Computed values

compound & symmetry & functional & energy of mixing from AlP and AlAs in the F-43m structure [meV/atom] \\
\hline
tetragonal Al2AsP & P-4m2, #115 & GGA-PBEsol & 6.752 \\